Formula	Case	Functional	Remark	Upper end of the range of log10(rate on Ru(0001) / rate on TiO2) for uptake at 250 °C
Ru(0001) (clean) vs. a-TiO2 (4.1 OH nm⁻²)	initial uptake of (ethylcyclopentadienyl)(pyrrolyl)ruthenium with no inhibitor, precursor at 10 Pa	transition-state theory on rev-vdW-DF2//r2SCAN+rVV10 (no better than guessing on published processes)	this method missed its lab check on sticking probabilities; first steps on ideal surfaces, not a film's selectivity; one patch of a glass that a learned potential made; the limits are for a further step that takes 1 s or no time; this approach missed its lab check on selectivity; uptake on Ru(0001) may be too high	1.0